At the PBEsol on HSE06 geometries level, a B-for-Si substitution in disilicon dinitride oxide (Si2N2O) [Cmc21] (charge 0, spin 1/2, about C1 symmetry, nucleus: N with 1 B at 1.70 Å and 2 Si at 1.79 to 1.81 Å, with the most spin) shows a ¹⁴N isotropic hyperfine coupling constant of 14.4 MHz, an axial part b of the ¹⁴N hyperfine interaction (A∥ = a_iso + 2b) of 24.5 MHz, a ¹⁴N nuclear quadrupole coupling constant of 1.60 MHz and a N↑ − N↓ in the atom's Voronoi cell of 0.520 electrons.
At the PBEsol on HSE06 geometries level, a C-for-N substitution adjacent to interstitial H in aluminum nitride (AlN) (charge +1, spin 1/2, about Cs symmetry, nucleus: N with 4 Al at 1.87 to 1.90 Å, 3.03 Å from the atom with the most spin, mean of 2 alike) shows a ¹⁴N isotropic hyperfine coupling constant of 2.41 MHz, an axial part b of the ¹⁴N hyperfine interaction (A∥ = a_iso + 2b) of 3.09 MHz, a ¹⁴N nuclear quadrupole coupling constant of 0.27 MHz and a N↑ − N↓ in the atom's Voronoi cell of 0.059 electrons.
At the PBEsol on HSE06 geometries level, B on Ga's site next to interstitial N in wurtzite GaN [P63mc] (charge +2, spin 1/2, about Cs symmetry, nucleus: N with 1 B at 1.47 Å and 3 Ga at 1.98 to 2.12 Å, 2.41 Å from the atom with the most spin) shows a ¹⁴N isotropic hyperfine coupling constant of 6.35 MHz, an axial part b of the ¹⁴N hyperfine interaction (A∥ = a_iso + 2b) of 1.38 MHz, a ¹⁴N nuclear quadrupole coupling constant of -1.11 MHz and a N↑ − N↓ in the atom's Voronoi cell of 0.026 electrons.
According to DD-PBE0 on HSE06 geometries, C on O's site next to N on O's site in monoclinic HfO2 [P21/c] (charge 0, spin 1/2, on the O site with 4 Hf at a mean 2.20 Å and the O site with 3 Hf at a mean 2.08 Å, about C1 symmetry, nucleus: N with 1 C at 1.46 Å and 4 Hf at 2.09 to 2.55 Å, part of the defect, 1.46 Å from the atom with the most spin) (remark: this charge is never the stable one) has a ¹⁴N isotropic hyperfine coupling constant of 2.81 MHz, an axial part b of the ¹⁴N hyperfine interaction (A∥ = a_iso + 2b) of 7.71 MHz, a ¹⁴N nuclear quadrupole coupling constant of 2.67 MHz and a N↑ − N↓ in the atom's Voronoi cell of 0.156 electrons.
At the PBEsol on HSE06 geometries level, the B self-interstitial in boron nitride (BN) [F-43m] (charge +2, spin 1/2, about C3v symmetry, nucleus: N with 4 B at 1.57 Å, 2.26 Å from the atom with the most spin) (remark: this charge is never the stable one) shows a ¹⁴N isotropic hyperfine coupling constant of 19.6 MHz, an axial part b of the ¹⁴N hyperfine interaction (A∥ = a_iso + 2b) of 0.46 MHz, a ¹⁴N nuclear quadrupole coupling constant of -0.29 MHz and a N↑ − N↓ in the atom's Voronoi cell of 0.013 electrons.
According to PBEsol on HSE06 geometries, a Si antisite on the N site adjacent to interstitial H in beta-silicon nitride (charge -1, spin 1/2, on the N site with 3 Si at a mean 1.74 Å, about C1 symmetry, nucleus: N with 3 Si at 1.71 to 1.77 Å, 3.26 Å from the atom with the most spin) (remark: this charge is never the stable one) has a ¹⁴N isotropic hyperfine coupling constant of 14.5 MHz, an axial part b of the ¹⁴N hyperfine interaction (A∥ = a_iso + 2b) of 1.16 MHz, a ¹⁴N nuclear quadrupole coupling constant of -1.97 MHz and a N↑ − N↓ in the atom's Voronoi cell of 0.033 electrons.
At the HSE06 level, a C substitutional adjacent to a N substitutional in silicon (Si) (charge 0, spin 1/2, about C3v symmetry, nucleus: N with 3 Si at 1.83 Å, part of the defect, 3.56 Å from the atom with the most spin) (remark: sensitive to the k-mesh; rough, as it's sensitive to the k-mesh) shows a ¹⁴N isotropic hyperfine coupling constant of 4.30 MHz and an axial part b of the ¹⁴N hyperfine interaction (A∥ = a_iso + 2b) of 0.18 MHz.